Calculated properties

| crystal | space group | functional | in-plane (ab) hole effective mass [m_0] | mh* along c [m_0] |
|---|---|---|---|---|
| Cl8Co2K3Na | P-3m1, No. 164 | r2SCAN+U+rVV10 | 17 | 46 |